Computed values

Zn11AgLa (C2/m) was studied in DFT (r2SCAN), where its intraband plasma frequency equals 5.24 eV, its rms band velocity at the Fermi level equals 8.51 ×10⁵ m/s, its resistivity–mean free path product (ρλ) equals 16.1 ×10⁻¹⁶ Ω m², its minimum plasma frequency equals 4.41 eV, its ωp,max equals 6.36 eV and its resistivity–mean free path product along the best axis equals 11.9 ×10⁻¹⁶ Ω m².

Within DFT (r2SCAN), RhTiHf (P4/mmm) is found to have an intraband plasma frequency of 3.68 eV, an rms band velocity at the Fermi level of 3.77 ×10⁵ m/s, a resistivity–mean free path product (ρλ) of 14.9 ×10⁻¹⁶ Ω m², a minimum plasma frequency of 3.25 eV, an ωp,max of 3.88 eV and a resistivity–mean free path product along the best axis of 13.3 ×10⁻¹⁶ Ω m².

Within DFT (r2SCAN), CaRhSn (Pnma) is found to have an intraband plasma frequency of 3.94 eV, an rms band velocity at the Fermi level of 4.73 ×10⁵ m/s, a resistivity–mean free path product (ρλ) of 15.7 ×10⁻¹⁶ Ω m², a minimum plasma frequency of 3.08 eV, an ωp,max of 4.80 eV and a resistivity–mean free path product along the best axis of 10.7 ×10⁻¹⁶ Ω m².

Within DFT (r2SCAN), Ni15VSi4 (P4/mmm) is found to have an intraband plasma frequency of 1.86 eV, an rms band velocity at the Fermi level of 2.42 ×10⁵ m/s, a resistivity–mean free path product (ρλ) of 37.2 ×10⁻¹⁶ Ω m², a minimum plasma frequency of 1.30 eV, an ωp,max of 2.08 eV and a resistivity–mean free path product along the best axis of 29.0 ×10⁻¹⁶ Ω m².